- monoclinic Na₂CdPuSe₄ (P2/m): r2SCAN+rVV10 band centre from the valence band top (filled shells, Se 4p) -1.77 eV
- KLaHg2Cl8 (P-1): r2SCAN+rVV10 band centre from the valence band top (filled shells, Hg 5d) -5.24 eV, electrons per atom (filled shells, Cl 3p) 5.5, band centre from the valence band top (filled shells, Cl 3p) -1.36 eV
- orthorhombic Ag₂SnTeSe₂ (Cmc2₁): r2SCAN+rVV10 band centre from the valence band top (filled shells, Te 5s) -11.61 eV, electrons per atom (filled shells, Te 5p) 4.4, band centre from the valence band top (filled shells, Te 5p) -3.00 eV, electrons per atom (filled shells, Se 4p) 4.7, band centre from the valence band top (filled shells, Se 4p) -2.89 eV
- monoclinic Cs₂PaBr₂Cl₄ (C2/m): r2SCAN+rVV10 band centre from the valence band top (filled shells, Br 4p) -3.46 eV, electrons per atom (filled shells, Cl 3p) 5.4, band centre from the valence band top (filled shells, Cl 3p) -4.06 eV
- TlAuSe (Pmma): r2SCAN+rVV10 band centre from the valence band top (filled shells, Se 4p) -2.59 eV
- trigonal Sc₃SI₄Br₃ (P3m1): r2SCAN+rVV10 band centre from the valence band top (filled shells, Br 4p) -2.54 eV
- rhombohedral Cs₃(B₁₂Cl₁₂)I (R3̄m): r²SCAN band centre from the valence band top (filled shells, Cl 3p) -3.59 eV
- triclinic RbBiSn₂Cl₈ (P1̄): r2SCAN+rVV10 band centre from the valence band top (filled shells, Sn 5s) -4.34 eV, electrons per atom (filled shells, Sn 5p) 1.4, electrons per atom (filled shells, Cl 3p) 5.5, band centre from the valence band top (filled shells, Cl 3p) -2.27 eV